Computed values

zinc-blende indium antimonide [F-43m], K at an interstitial site (K_i), in the growth that favours it most, with chemical potentials relative to the elements of -1.1 eV for K
functional: r²SCAN+rVV10 with HSE06 band edges + a hydrogenic model with r²SCAN's band mass
remark: an unsure finite-size correction; a lower state may be missing; not checked against measurements
E_f(q = 0, EF = E_VBM): 1.11 eV

Al/P co-substituted Pca2₁ Hf0.5Zr0.5O2 (Al on 3.12% of cation sites, P on 3.12% of cation sites), stress-free, one quasi-random Hf15Zr15AlPO64 cell, single domain, axis 1 the long one and 3 along the polarization as counted from fluorite
functional: PBEsol
remark: not checked against measurements
e33 piezoelectric coefficient: -1.33 C/m²
e31 piezoelectric coefficient: -1.58 C/m²
e32 piezoelectric coefficient: -1.42 C/m²
e15 piezoelectric coefficient: -0.28 C/m²
e24 piezoelectric coefficient: 0.61 C/m²

MeOH adsorbed on β-Si3N4(10-10) with 4.5 NH2 and 4.5 NH per nm², coverage 0.76 per nm², intact
functional: rev-vdW-DF2//r²SCAN+rVV10
remark: not checked against measurements
ΔE_ads (negative means binding): -0.65 eV

RhCp(CO)2 adsorbed on Rh(111) precovered with 7.6 CO per nm², 1.57 nm² cell
functional: rev-vdW-DF2
remark: this method missed its lab check on clean surfaces
binding energy to the surface (negative if bound): -2.80 eV

amorphous Ga-Zn mixed oxide with a molar Ga-to-Zn ratio of 1:5, Ga atom (bonded to 4 O; 3.93 Å from the defect) at an O vacancy holding one H (charge -1; as H on metal; the missing O was bonded to 4 Zn; nearest metals Zn at 1.6 Å, Zn at 1.7 Å, Zn at 1.7 Å, Zn at 2.2 Å and Zn at 3.5 Å)
functional: r2SCAN
remark: not checked against measurements; a learned potential made the glass; metals trap two of the electrons, and in HSE06 such forms are almost never as stable as charge +1; without the cell's charged background, about 0.2 eV higher per unit of positive charge; with the core hole its sign may differ
initial-state gallium 1s core-electron binding energy minus its mean value in the film without defects: 0.31 eV
Ga 1s binding energy shift in the initial-state approximation, relative to the same atom without the defect: 0.21 eV

dimerized Si0.5Ge0.5(100)-(2×1) with all dimer atoms singly capped by chlorine, etch step H(g) → H (on the site's neighbour Si), with the surface's Si-Si parted (the first reaction of H• near the Ge-Si back bond of (*Ge)(*Si)(*SiCl)GeCl), near the site: one Si that starts bonded to Si at 2.35, Si at 2.37, Si at 2.38 and Ge at 2.41 Å, 1.22 nm² cell
functional: r²SCAN+rVV10
remark: not checked against measurements; one random arrangement of the alloy
energy of adsorption before reaction (negative = favourable): -0.07 eV
reaction energy ΔEr (product relative to isolated reactants): -1.04 eV

shorted capacitor of wurtzite Al0.67Sc0.33N (0001) on Pt(111) and under Ti(0001), 8 cation planes thick, ordered alloy with zigzag chains of the rarer cation, fcc Pt and hcp Ti strained to fit the film, single domain, polarized away from the top interface, at the interface that the polarization points toward
functional: r²SCAN+rVV10
remark: not checked against measurements; an electrode reconstructed; an interface reacted
d_int (last cation plane of the film to first plane of the electrode): 2.41 Å
first-layer buckling of the electrode: 0.09 Å
areal Bader charge density of the nearer half of the electrode: -5.37 e/nm²
average Bader charge of the film's outermost N atoms: -2.18 e
furthest extent of the film's nitrogen beyond its last cation layer towards the electrode: -0.49 Å

inward diffusion of S at the Sc-terminated ScSi(010) surface, axes c < a < b, 1.7 S atoms/nm², from its most stable site up to 2.15 Å deep to that 2.15 to 4.3 Å deep
functional: r²SCAN+rVV10 on rescaled rev-vdW-DF2 geometries
remark: not checked against measurements; run without spin, though it may be magnetic; metastable, as a structure with a displaced host atom lies over 1 eV lower; a whole plane shifted sideways, so it may depend on the slab's size; a lower route may have been missed; the saddle leads to a state with a displaced host atom; not the effective barrier, as the route passes a lower minimum that would trap the atom
energy of the saddle point relative to the starting site, without zero-point energy: 0.02 eV